Q: What does r²SCAN+rVV10 give for Ba8Bi5S (space group I-4)?
A: The bulk modulus is 27 GPa.

Task: estimate the r²SCAN result for the scandium nickel silicide ScNi2Si3 (space group I4/mmm).
Answer: elastic constant (C11) 257 GPa, elastic constant (C12) 54.1 GPa, elastic constant (C13) 119 GPa, elastic constant (C33) 276 GPa, elastic constant (C44) 93.4 GPa and elastic constant (C66) 72.5 GPa

Q: What does r²SCAN give for ScMg2Sn intermetallic (space group P4/mmm)?
A: The plasma frequency is 4.60 eV, the rms Fermi velocity is 7.11 ×10⁵ m/s, the resistivity times mean free path is 17.1 ×10⁻¹⁶ Ω m², the lowest plasma frequency is 4.36 eV, the highest plasma frequency is 4.72 eV and the resistivity times mean free path along best axis is 16.7 ×10⁻¹⁶ Ω m².

Q: What does r²SCAN give for Y2Rh6SiB (space group Fm-3m)?
A: The reflectance (450 nm) is 54 %, the reflectance (550 nm) is 61 %, the reflectance (633 nm) is 57 % and the reflectance (650 nm) is 58 %.